{"formula": "tetragonal Ag5 Cu3", "sg": "#107", "case": "-3% uniaxial strain along [100]", "xc": "r2SCAN+SOC", "electronic density of states near the Fermi level (within about 0.2 eV) [states/eV per atom]": 0.252}
{"formula": "tetragonal Co2 Ga2 Ir2 Ru1 Zn1", "sg": "#99", "xc": "HISS", "electronic density of states near the Fermi level (within about 0.2 eV) [states/eV per atom]": 0.372, "spin polarization ratio near the Fermi energy [%]": -30.47, "largest local magnetic moment (spin contribution) [Bohr magnetons]": 1.927}